Computed values

According to DFT-PBE, L10 NiFe (space group P4/mmm) (+1% biaxial strain in the (001) plane) has a min. optical phonon freq. at Γ (imag. as negative) of 204.1 1/cm.
At the DFT-PBEsol level, SiC3O8 (space group C2) shows a min. optical phonon freq. at Γ (imag. as negative) of 134.4 1/cm.